BiSbS3 (Cm, #8), isolated sheet, 2 layers thick | HSE06@PBE (remark: doubtful) | electron affinity 4.97 eV
(11-20)-oriented ordered CdS0.5Se0.5 surface (P3m1, #156), d_slab = 4.2 Å | HSE06 | electron affinity 3.38 eV